DFT results

DFT-r2SCAN gives Ga₂Ru₂La₂C [C2/m] a resistivity times mean free path along worst axis of 38.1 ×10⁻¹⁶ Ω m².

DFT-r2SCAN predicts that IrRhW₂ [Pmmm] has a resistivity times mean free path along worst axis of 9.35 ×10⁻¹⁶ Ω m².

r²SCAN+rVV10 gives AcY₂LaSe₄ [P2/m] a resistivity times mean free path along worst axis of 15.8 ×10⁻¹⁶ Ω m².

DFT-r2SCAN predicts that Cu₂BaAs₂ [P4/nmm] has a resistivity times mean free path along worst axis of 76.1 ×10⁻¹⁶ Ω m².

DFT-r2SCAN predicts that Sn₄Pt₂Ni [R-3m] has a resistivity times mean free path along worst axis of 23.6 ×10⁻¹⁶ Ω m².

DFT-r2SCAN predicts that IrNi₂Sr [R-3m] has a resistivity times mean free path along worst axis of 93.2 ×10⁻¹⁶ Ω m² and a spin polarisation of current of 41 %.

DFT-r2SCAN gives Ga₂Ni₃Yb [P6/mmm] a resistivity times mean free path along worst axis of 38.1 ×10⁻¹⁶ Ω m² and a spin polarisation of current of 30 %.

DFT-r2SCAN gives CuSb [Cmcm] a resistivity times mean free path along worst axis of 44.0 ×10⁻¹⁶ Ω m².